First-principles data

formula & symmetry & system & method & remark & result \\
\hline
BaInGe4N7 & P63mc & (0001) surface & DFT (r2SCAN) & may be polar & surface energy γ 1.5 J m-2 \\
Y2 Zn3 & Cmcm & - & DFT (r2SCAN) & - & mean atomic volume 21 Å^3/atom \\
Hg3(BF4)2S2 & I-4 & (001) surface & r²SCAN+rVV10 & the crystal distorts in a learned potential & E_vac − E_VBM (semilocal DFT) 9.76 eV; electron affinity χ from a semilocal functional 8.86 eV \\
TiMn6Ge6 & P6/mmm & - & DFT (r2SCAN) & - & heat of formation -0.2 eV per atom \\